Task: estimate the TM result for a Bi dopant on an Y site (Bi_Y) (next to 2 As and 4 Se) in Y4AsSe3 (#139) (substitution level 1/16).
Answer: near-Fermi-level density of states (DOS, window half-width ≈ 0.4 eV) 0.409 states/eV per atom

Task: estimate the LDA result for BaCaCdPAs (#36) (remark: doubtful: it includes the strain energy of another functional's geometry).
Answer: ΔH_f -0.99 eV per atom

Q: What does r2SCAN+D3(BJ) give for a C dopant on a Se site (C_Se) (site 2 of 2) in 4Hb-tantalum diselenide (#194) (substitution level 1/24)?
A: The near-Fermi-level density of states (DOS, window half-width ≈ 0.4 eV) is 0.482 states/eV per atom.

Q: What does r2SCAN give for an Ir dopant on a Pt site (Ir_Pt) in BaPt2Zn4 (#136) (substitution level 1/8)?
A: The ΔE_sub is 1.13 eV.

Q: What does LDA give for the (010) face of ordered Sr0.5Ca0.5Ga (#38) (6.2 Å thick film)?
A: The vacuum work function is 2.11 eV.

Task: estimate the HSE06 result for the (110) face of Ba3Pd2Zn4 (#12) (8.3 Å thick film).
Answer: calculated band gap 0.00 eV

Q: What does MACE-MPA-0 (machine-learned potential) give for NbMo2S2Se4 (#8) (remark: doubtful: it includes the strain energy of another functional's geometry)?
A: The ΔH_f is -0.78 eV per atom.

Task: estimate the PBE0 result for a Se dopant on a S site (Se_S) (site 1 of 2) in zirconium disulfide (ZrS2) (#186) (substitution level 1/16).
Answer: calculated largest gap near E_F 2.350 eV and calculated HOMO-LUMO gap 2.350 eV
Measurements on undoped ZrS2 (phase not stated) find a band gap of 1.68 eV (indirect).